With harmonic transition-state theory on RPBE//rev-vdW-DF2, we obtain for the reaction HCOOH* → HCO* + OH* on Mo(321) precovered with 10.8 F per nm² (1.11 nm² cell) (remark: any barrier to entering the layer is left out) a log10 of the reaction probability per collision from the gas (300 °C, if the layer doesn't block it) of -16.3.

With harmonic transition-state theory on r2SCAN+rVV10//rev-vdW-DF2, we obtain for the reaction HCOOH* → HCOO* + H* on Ir(211) precovered with 1.6 hfac per nm² (1.82 nm² cell, hfac: hexafluoroacetylacetonate) (remark: the same calculation in rev-vdW-DF2 missed its lab check on clean surfaces' barriers; any barrier to entering the layer is left out) a log10 of the reaction probability per collision from the gas (300 °C, if the layer doesn't block it) of 0.0.